Calculated properties

crystal & system & theory & remark & result \\
\hline
clean Si(111)-2×2 adatom surface & neutral Sn atom on Si's site, 1.54 nm² cell & HSE06-D3(BJ)//r²SCAN+rVV10 & r2SCAN+rVV10 missed its lab check & segregation energy from the sixth atomic layer to an adatom's place (negative if favourable) -1.08 eV; segregation energy from the sixth atomic layer to the top atomic layer (a site that bears an adatom) (negative if favourable) -0.61 eV; segregation energy from the sixth atomic layer to the top atomic layer (a threefold site) (negative if favourable) -0.60 eV; segregation energy from the 6th to the 2nd atomic layer, negative if favorable -0.38 eV; subsurface segregation energy from layer 6 to layer 3, negative if favored -0.18 eV \\
clean Si(111)-2×2 with adatoms & neutral C atom on Si's site, 1.54 nm² cell & HSE06-D3(BJ)//r²SCAN+rVV10 & r2SCAN+rVV10 missed its lab check & segregation energy from the sixth atomic layer to an adatom's place (negative if favourable) 1.46 eV; segregation energy from the sixth atomic layer to the top atomic layer (a site that bears an adatom) (negative if favourable) 0.94 eV; segregation energy from the sixth atomic layer to the top atomic layer (a threefold site) (negative if favourable) -0.50 eV; segregation energy from the 6th to the 2nd atomic layer, negative if favorable -0.36 eV; subsurface segregation energy from layer 6 to layer 3, negative if favored -0.19 eV \\
clean Ge(111)-2×2 with adatoms & neutral C atom on Ge's site, 1.66 nm² cell & RPBE//r²SCAN+rVV10 & r2SCAN+rVV10 missed its lab check & segregation energy from the sixth atomic layer to an adatom's place (negative if favourable) 1.37 eV; segregation energy from the sixth atomic layer to the top atomic layer (a site that bears an adatom) (negative if favourable) 0.41 eV; segregation energy from the sixth atomic layer to the top atomic layer (a threefold site) (negative if favourable) -0.11 eV; segregation energy from the 6th to the 2nd atomic layer, negative if favorable -0.24 eV; subsurface segregation energy from layer 6 to layer 3, negative if favored -0.18 eV \\
N-adatom 2×2 surface of GaN(0001), covered with H & neutral C atom on N's site, 1.05 nm² cell & HSE06-D3(BJ)//r²SCAN+rVV10 & r2SCAN+rVV10 missed its lab check; includes a rearrangement of the surface; the polar slab has an unscreened field & segregation energy from the sixth atomic layer to an adatom's place (negative if favourable) -1.04 eV \\